Simulation summary

At the r2SCAN level, a Ga atom (bonded to 5 O; 2.62 Å from the defect) at interstitial H (charge -1; as a hydroxyl; nearest metals Ga at 2.5 Å, Ga at 2.6 Å, Ga at 2.6 Å, Ga at 2.6 Å and In at 2.6 Å) in amorphous In-Ga-Zn oxide (In:Ga:Zn = 1:2:1) (remark: not checked against measurements; a learned potential made the glass; metals trap two of the electrons, and in HSE06 such forms are almost never as stable as charge +1; without the cell's charged background, about 0.2 eV higher per unit of positive charge; with the core hole its sign may differ) shows an initial-state Ga 1s binding-energy shift (relative to its element's mean in the defect-free film) of 0.14 eV and an initial-state Ga 1s binding-energy shift (relative to the same atom without the defect) of 0.07 eV.

According to r²SCAN-D4//PBE0-D3(BJ), the gas-phase reaction HfF4(CO) → HfF4 + CO (remark: not checked against measurements) has a bond dissociation enthalpy at 298 K of 29.3 kJ/mol.

According to B3LYP-D4/C-PCM with no outer waters, the [Fe(C<sub>2</sub>H<sub>5</sub>N<sub>4</sub>)(OH)(H<sub>2</sub>O)<sub>4</sub>]³⁺ complex in water (octahedral, sextet, ligand bound by 1 ring N, protonated at ring N ×2; ligand, in any protonation state: 3-amino-1,2,4-triazole) has a bond length from Fe to the ligand's ring N of 2.107 Å, a bond length from Fe to hydroxide of 1.837 Å, a shortest bond length from Fe to water of 2.088 Å and a longest bond length from Fe to water of 2.170 Å.

At the PBEsol level, the Σ19 (331)[1-10] symmetric tilt grain boundary in fcc Ag (remark: the same calculation in r2SCAN missed its lab check) shows a grain boundary energy of 0.593 J/m².

According to RPBE on rescaled rev-vdW-DF2 geometries, Si-terminated hexagonal MoSi<sub>2</sub>(10-11) with one Mo atom 4.6 Å below the surface replaced by B (off-site relaxation of B) (remark: the same calculation in rev-vdW-DF2 missed its lab check on pure metals; metastable, as the impurity lies lower away from the site) has a substitution energy (B taken from gaseous BH3 minus 3/2 H2, Mo returned to solid Mo) of 3.73 eV.

According to rev-vdW-DF2//r²SCAN+rVV10, the reaction Ru(tmm)(CO)3 → Ru(tmm)(CO)2* + CO* (Ru(tmm)(CO)3 = tricarbonyl(trimethylenemethane)ruthenium) at a full inhibitor layer of (dimethylamino)trimethylsilane (bound by SiMe3(NMe2) → SiC5H14N* + ½ H2; 0.9 per nm²) on unpassivated (010)-oriented NiSi (Pnma axes, with b the smallest lattice constant) (1.13 nm² supercell) (remark: not checked against measurements; the slab has a lower form) has a transition-state energy (relative to the separated reactants) of -0.61 eV, an activation barrier (from the adsorbed state) of 0.19 eV, a shift of the transition-state energy by the inhibitor (inhibited less uninhibited surface, each at its best site) of 0.54 eV and a reaction energy (from the separated reactants to the adsorbed products) of -1.62 eV.

At the r2SCAN level, an O atom (bonded to 1 In, 1 Ga and 2 Zn; to 1 In, 1 Ga and 1 Zn without the defect; 3.12 Å from the defect) at an O vacancy holding one H (charge -1; as H on metal; the missing O was bonded to 2 In and 2 Zn; nearest metals Zn at 1.9 Å, In at 2.0 Å, In at 2.5 Å, Zn at 2.8 Å and In at 3.5 Å) in amorphous InGaZnO<sub>4</sub> quenched at 270 K/ps (remark: not checked against measurements; a learned potential made the glass; metals trap two of the electrons, and in HSE06 such forms are almost never as stable as charge +1; includes a lasting rearrangement of the glass; without the cell's charged background, about 0.2 eV higher per unit of positive charge; with the core hole its sign may differ) shows an initial-state O 1s binding-energy shift (relative to its element's mean in the defect-free film) of 0.15 eV and an initial-state O 1s binding-energy shift (relative to the same atom without the defect) of 0.10 eV.

According to r²SCAN-D4//ωB97X-D3(BJ), the gas-phase dissociative electron attachment e⁻ + GaMe2(dmae) → GaMe(dmae)⁻ + CH3 (dmae: 2-dimethylaminoethoxo) (remark: not checked against measurements) has a thermochemical threshold energy at 0 K of 2.25 eV.

According to r²SCAN-D4//ωB97X-D3(BJ), gaseous SnMe3(NSi2H6) (name: (disilylamido)trimethyltin) (remark: not checked against measurements) has a vertical ionization energy of 8.39 eV and an adiabatic ionization energy of 8.04 eV.

According to r²SCAN with HSE06 band edges, interstitial Ru in YAG (Y3Al5O12) in Ia-3d (remark: a lower state may be missing; an unsure finite-size correction) has a zero phonon line (electron capture at charge +3) of 3.71 eV, a relaxation energy (electron capture at charge +3) of 0.96 eV, a mean phonon energy (electron capture at charge +3) of 76 meV, a lower bound on the Huang Rhys factor (electron capture at charge +3) of 12.7, a classical barrier to nonradiative capture (electron capture at charge +3) of 1.98 eV and an emission width at 300 K (electron capture at charge +3) of 0.67 eV.

According to PBEsol, oxygen segregated at the Ru(0001)∥Ta-terminated WC-type TaN(0001) coincidence interface (one solute per 1.01 nm² of interface, lattice-matched at 16:13 surface cells with a 13.9° twist, mismatch strain of 2.2% and 2.2% taken up by TaN) (remark: the same calculation in r2SCAN missed its lab check; an idealized interface, with no sites tried inside the TaN; the conductor would break within itself first) has a Rice-Wang change in the work of separation per solute atom (negative if embrittling) (solute on the TaN fracture surface) of -3.14 eV.

At the LDA level, scandium-doped wurtzite AlN (41.7% of cation sites) ((0001) film, equibiaxial strain +2%, one SQS realization (Al<sub>28</sub>Sc<sub>20</sub>N<sub>48</sub>), single polarization domain) (remark: not checked against measurements) shows an elastic constant C11 of 295 GPa, an elastic constant C12 of 174 GPa, an elastic constant C13 of 151 GPa, an elastic constant C33 of 89 GPa and an elastic constant C44 of 132 GPa.

According to r²SCAN+rVV10, B in place of Al at the 180° domain wall on (21-30) in wurtzite AlN (an IDB* with a kink every 2½ cells, whose step moves those kinks, at -2% biaxial strain across the polar axis, charge 0, one defect per 81 Å² of wall) has a shortest bond of B (at its best place at the wall) of 1.61 Å, a Bader charge of B (at its best place at the wall) of 2.23 e, a shortest bond of B (in its preferred domain) of 1.64 Å and a Bader charge of B (in its preferred domain) of 2.20 e.

At the r²SCAN+rVV10 level, the reaction Zn* + CH3CN(g) → Zn(CH3CN)* at a top Zn atom (originally bonded to 4 Cl) on δ-phase ZnCl<sub>2</sub>(100) (1.82 nm² surface cell) (remark: not checked against measurements) shows a reaction energy of the ligand's uptake of -0.49 eV.

At the ωB97M-V/SMD//B3LYP-D4 level, the aqueous cleavage of the Si-Si bond of SiH-Si at a corner of a ten-atom cage cut from silicon and capped with H, as on a (111) face (a cluster model of silicon) by HF (explicit solvation by 3 further H2O, 1 mol dm⁻³ etchant, by an associative mechanism) (remark: this method missed its lab check; the change with temperature is unreliable) shows a Gibbs energy barrier at 80 °C (largest rise from the reactants or any minimum reached first) of 133.5 kJ/mol and a log10 of the Eyring rate per bond in s⁻¹ (80 °C, 1 mol/L of etchant) of -6.9.

At the PBE0-D3(BJ) level, gaseous WCl5(OiPr) shows a dipole moment of 4.92 D, a HOMO energy of -8.62 eV, a calculated HOMO-LUMO gap of 3.96 eV, a zero-point energy of 276.6 kJ/mol, a standard entropy at 298 K of 528 J/(mol K) and a harmonic wavenumber of the strongest infrared band of 1037 cm-1.

At the RPBE//rev-vdW-DF2 level, Al(CH<sub>3</sub>CH(CH<sub>2</sub>)CH<sub>3</sub>)2Cp(ads) on aluminum/iridium-terminated IrAl(110) (remark: the same calculation in rev-vdW-DF2 missed its lab check) shows a formation energy (against Al(CH3CH(CH2)CH3)2Cp(g)) of -0.76 eV and a formation energy (against Al(s), CH4(g) and H2(g)) of 12.10 eV.

At the r2SCAN level, an O atom (bonded to 3 Ga; 3.65 Å from the defect) at interstitial H (charge -1; as a hydroxyl; nearest metals Ga at 2.4 Å, Zn at 2.6 Å, In at 2.8 Å, In at 2.9 Å and Ga at 3.2 Å) in amorphous mixed oxide of indium, gallium and zinc in the atomic proportions 1:4:1 (remark: not checked against measurements; a learned potential made the glass; metals trap two of the electrons, and in HSE06 such forms are almost never as stable as charge +1; without the cell's charged background, about 0.2 eV higher per unit of positive charge; with the core hole its sign may differ) shows an initial-state O 1s binding-energy shift (relative to its element's mean in the defect-free film) of -0.10 eV and an initial-state O 1s binding-energy shift (relative to the same atom without the defect) of 0.21 eV.

According to HSE06 on r²SCAN+rVV10 geometries, GaN:Mg,Hf (25 and 25 cat%, respectively), layered hexagonal structure with the layers fixed flat (zero stress, one Ga<sub>24</sub>Mg<sub>12</sub>Hf<sub>12</sub>N<sub>48</sub> special quasirandom structure (SQS)) (remark: this method missed its lab check) has a calculated band gap (counting any defect levels) of 2.61 eV.

At the HISS level, a near-interface oxygen vacancy at Al<sub>2</sub>O<sub>3</sub>/4H-SiC(0001) (2.9 Å into the amorphous Al2O3 from interface 1, the Si face, (0001), of 4H-SiC against Al2O3, at a site bonded to 3 Al, Fermi level at the VBM of 4H-SiC, against O2 molecules) (remark: one site in one model; not checked against measurements) shows a formation energy (charge +1) of 5.29 eV and a formation energy (charge 0) of 6.64 eV.

According to PBEsol, PtCaP in Pmc2<sub>1</sub> (at the r2SCAN equilibrium geometry, lattice constants ordered a < c < b) (remark: it has a gap, or nearly one, in some functional, so may be no metal) has a mean Fermi velocity of 2.50 ×10⁵ m/s.

According to PBE0-D3(BJ)//ωB97X-D3(BJ), the reaction HSO<sub>2</sub>(g) + e⁻ → SO<sub>2</sub>⁺(g) + H⁻(g) + e⁻ (remark: not checked against measurements) has a thermochemical threshold energy at 0 K of 12.57 eV.

At the rev-vdW-DF2 level, CH<sub>3</sub>CH(CH<sub>3</sub>)N adsorbed on the Al-terminated θ-CuAl<sub>2</sub>(001) surface (remark: this method missed its lab check) shows a formation energy (against CH4(g), NH3(g) and H2(g)) of 0.54 eV.

According to RPBE//rev-vdW-DF2, dissociation of adsorbed Mo(CH<sub>2</sub>CHCH<sub>2</sub>) into Mo* and CH<sub>2</sub>CHCH<sub>2</sub>* on Mo(111) has an activation barrier from the adsorbed reactant of 0.73 eV.